Simulation summary

Crystal  Space group  Case  Theory  Remark  Electron band mass [m0]  experiment
BaCaZr2O6  P4/mmm  -  DFT-PBEsol  -  0.47  -
SnC (tin carbide)  P6$_3$mc  -  DFT-r2SCAN  -  0.09  -
SnSi2O6  C222  -  DFT-PBE  -  0.63  -
Ag3SnP7  P21/m  +3% biaxial strain in the (001) plane  DFT-r2SCAN  doubtful  0.35  -
BaO (barium oxide)  P4/nmm  -  rev-vdW-DF2  -  0.38  BaO (phase not stated): electron mass 0.86 m_e (500 to 700 K, polaron, Hall mobility)
ordered LiGa$_{0.5}$Al$_{0.5}$O$_2$  C2/m  -  PBE+D3  -  0.47  -
NbPO$_5$ (niobium oxyphosphate)  Cc  -  DFT-PBE  doubtful: the cell's symmetry or starting geometry may have kept it from a lower structure  1.53  -
LaNbO$_4$ (lanthanum niobate)  Pmc2$_1$  -  PBEsol+U  -  1.90  -
ordered BeCdSe$_{1.5}$Te$_{0.5}$  P3m1  -  DFT-PBEsol  -  0.13  -
Ga$_6$PN$_5$  P31m  -  DFT-r2SCAN  -  0.17  -
Mg3Cd3SeTe5  P3m1  +1.5% shear strain between [11-20] and [1-100]  DFT-PBE  -  0.12  -
GeO$_2$ (germania)  C222$_1$  -  DFT-PBEsol  -  0.48  -
ordered AlSb$_{0.25}$As$_{0.75}$  P$\bar{4}$3m  -1.5% uniaxial strain along [001]  PBEsol+D3(BJ)  -  0.17  -
ScAlO$_3$ (scandium aluminate)  R3c  -  DFT-PBEsol  doubtful  2.76  -
ordered W$_{0.75}$Mo$_{0.25}$S$_{1.5}$Se$_{0.5}$  Imm2  +2% biaxial strain in the (010) plane  GFN1-xTB (tight binding)  -  0.69  -
ordered Ba$_{0.5}$Ca$_{0.5}$WO$_4$  I$\bar{4}$  -  DFT-PBE  doubtful  2.20  -
NaBiTi$_2$O$_6$ (bismuth sodium titanate)  I$\bar{4}$2m  -  DFT (LDA)  -  0.89  -
ordered In$_{0.25}$Ga$_{0.75}$S  P3m1  on the lattice of InGa3Se4  r2SCAN+D3(BJ)  -  0.21  -
Zn$_3$S$_2$Se  P3m1  at 6 GPa  DFT-PBEsol  -  0.16  -
Mg$_2$Cd$_4$S$_5$Te  P3m1  -  DFT-PBE  -  0.15  -
ZrSnSr$_2$O$_6$  P4/mmm  -  PBE+U  -  0.32  -
ordered MgS$_{0.5}$Se$_{0.25}$Te$_{0.25}$  R3m  -  DFT-PBE  -  0.23  -
ordered Mg$_{0.25}$Cd$_{0.25}$Zn$_{0.5}$S  P3m1  -1.5% biaxial strain in the (0001) plane  mBJ  -  0.30  -
ordered Cd$_{0.5}$Zn$_{0.5}$Te  R3m  +3.38% shear strain between [1-100] and [11-20]  DFT-PBEsol  -  0.07  -
Ti$_2$HfBa$_3$O$_9$  P4/mmm  at 15 GPa  DFT-PBEsol  -  0.58  -
ordered Sc$_{0.5}$In$_{0.5}$N  Pmn2$_1$  -  DFT-PBEsol  -  0.34  -
SnSrBr$_4$  P4/nmm  at 1 GPa  optB88-vdW  -  0.50  -
4H-silicon carbide  -  -2.4% biaxial strain in the (0001) plane  LDA (VWN)  -  0.35  unstrained SiC (4H, P63mc): electron mass 0.36 m_e (conductivity)
Ti$_2$PbBaO$_6$  Amm2  -0.75% biaxial strain in the (001) plane  DFT-PBE  -  0.83  -
AlScYN$_3$  P3m1  -  r2SCAN+D3(BJ)  -  0.31  -
HfTi3O8  C2/m  -  GFN1-xTB (tight binding)  doubtful  1.30  -
YSc6InN8  Pmm2  -0.75% biaxial strain in the (001) plane  DFT-PBE  doubtful: the gap is so narrow that the bands may be inverted  0.27  -